Formula & Space group & System & Theory & Remark & Result & experimental value \\
\hline
ZrPd5Zn4 & P4/mmm & - & r2SCAN & - & lattice constant a 3.028 Å; lattice constant c 16.09 Å; density 9.962 g/cm³; mean distance to the nearest neighbour 2.651 Å; shortest distance between two atoms 2.618 Å & - \\
tetragonal Cs$_2$AuH$_5$ & I4mm & (100) slab, 15.5 Å slab & HSE06 & - & distance between the film's outermost nuclei 14.65 Å; shortest distance between two atoms 1.624 Å & - \\
BaScAu & P4/nmm & (100) surface, 7.2 Å film & HSE12s+SOC & - & calculated band gap 0.00 eV & - \\
orthorhombic SrPtH$_4$ & Immm & (001) slab, 10.5 Å slab & HSE06 & - & calculated smallest direct gap 2.894 eV & - \\
tetragonal Y$_3$AgZn$_2$ & P4/mmm & - & PBEsol & without LO-TO splitting & top optical phonon 151 cm-1 & - \\
W$_2$Mo$_3$Se$_{10}$ & - & $\mathrm{Te_{Se}}$ (site 2 of 5) in a sheet, 1/20 substitution & r2SCAN & doubtful & ionization energy 5.37 eV & - \\
trigonal GaAl$_5$P$_6$ & P31m & $\mathrm{Ge_{P}}$ (site 2 of 3), 1/18 substitution & HSE06 & doubtful: it includes the strain energy of another functional's geometry & substitution energy 2.96 eV & - \\
Pt$_3$TeSe$_5$ & - & $\mathrm{Bi_{Te}}$ in a sheet, 1/4 substitution & r2SCAN+SOC & doubtful & work function 5.52 eV & - \\
rhombohedral LiOsF$_6$ & R$\bar{3}$ & - & HSE06 & - & calculated gap between filled and empty levels 3.548 eV; largest spin moment on one atom 1.725 μB & - \\
Ca2RhPt3Sn4 & P-4m2 & neutral Pt vacancy (4-fold site), 30-atom cell & PBEsol & - & density of states within about 0.4 eV of the Fermi level 0.468 states/eV per atom & - \\
PtSe2Br2 & C2/m & sheet, 1 layer & HLE17 & - & ionization energy 7.63 eV & - \\
tetragonal Hf$_2$FeIr$_2$CoGa$_2$ & P$\bar{4}$m2 & neutral $\mathrm{Ga_{Fe}}$, 32-atom host supercell & r2SCAN & doubtful & mean outward shift of the defect site's first shell of neighbours 0.063 Å; largest shift of a host atom 0.077 Å & - \\
In2AlNAs2 & P3m1 & (11-20) surface, 5.9 Å film & SG4 & - & electron affinity 4.36 eV & - \\
rhombohedral La$_6$MoO$_{12}$ & R$\bar{3}$ & - & SevenNet-l3i5 (machine-learned potential) & - & elastic constant C44 49.07 GPa; Poisson's ratio (Hill average) 0.320 & - \\
TiMoC & I41md & - & PET-OMat-S (machine-learned potential) & - & bulk modulus 198 GPa & - \\
α-Fe$_2$O$_3$ & - & - & AM05 & - & density of states within about 0.2 eV of the Fermi level 1.273 states/eV per atom; spin polarisation near the Fermi level -17.59 %; largest spin moment on one atom 3.255 μB & ordered moment 4.9 μB (hematite, for Fe, bulk) \\